crystal & space group & case & method & remark & E_f [eV] \\
\hline
monoclinic Ba₂Sr₃Ca₄ & C2/m & neutral Ca-site vacancy (VCa) (next to 2 Ba, 4 Ca and 6 Sr), vs. pure elements, 36 atoms/cell & optPBE-vdW & doubtful: it includes the strain energy of another functional's geometry & 0.94 \\
orthorhombic AcScO₃ & Imma & neutral O-site vacancy (VO) (4-fold site), vs. pure elements, 30 atoms/cell & r2SCAN meta-GGA & - & 6.87 \\
rhombohedral Sc₄SeS₂ & R3̄m & neutral S-site vacancy (VS), vs. pure elements, 28 atoms/cell & r2SCAN meta-GGA & - & 4.80 \\
orthorhombic SrLaAgS₂Te & Cmcm & neutral S-on-Ag antisite (SAg), vs. pure elements, 36 atoms/cell & vdW-DF-C09 & doubtful: it includes the strain energy of another functional's geometry & 1.10 \\
tetragonal Ru₅CoAl₆ & P4/mmm & neutral Al-site vacancy (VAl) (14-fold site), vs. pure elements, 24 atoms/cell & HSE06 hybrid DFT & doubtful: it includes the strain energy of another functional's geometry & 5.45 \\
Ni7Al3 & C2/m & neutral Al-on-Ni antisite (site 2 of 4), 30-atom cell, Ni-rich & HSE06 hybrid DFT & doubtful: it includes the strain energy of another functional's geometry & 1.27 \\
tetragonal In₇As₅Sb₂ & I4̄m2 & neutral In-site vacancy (VIn) (site 3 of 4), vs. pure elements, 28 atoms/cell & DFT-LDA & doubtful: it includes the strain energy of another functional's geometry & 2.64 \\
CdS & R3m & neutral H interstitial, 24-atom cell, S-rich & r²SCAN+D3(BJ) & - & 2.15 \\
tetragonal LaCo₂BP & I4mm & neutral Co-site vacancy (VCo), vs. pure elements, 25 atoms/cell & DFT (PBEsol) & - & 2.21 \\
monoclinic ordered Sc₀.₅Al₀.₅N & P2/m & neutral Sc-site vacancy (VSc) (site 2 of 3), vs. pure elements, 32 atoms/cell & r2SCAN meta-GGA & - & 9.69 \\
rhombohedral Ga₆AlSb₇ & R3 & neutral Sb-site vacancy (VSb) (site 3 of 3), vs. pure elements, 28 atoms/cell & HSE06 hybrid DFT & doubtful: it includes the strain energy of another functional's geometry & 3.78 \\
tetragonal AgBiOSe & P4/nmm & neutral Se-site vacancy (VSe), vs. pure elements, 32 atoms/cell & DFT (PBEsol) & - & 1.72 \\